Calculated properties

r2SCAN+rVV10 run on non-crystalline SiMgZrYOxNy (Si:Mg:Zr:Y = 59:28:8:5, O:N = 85:15) (remark: a learned potential made the glass; this method failed its lab check; its conductivities tend to be low) finished: Allen-Feldman thermal conductivity at 300 K = 0.969 W/(m K), thermal diffusivity at 300 K = 0.452 mm²/s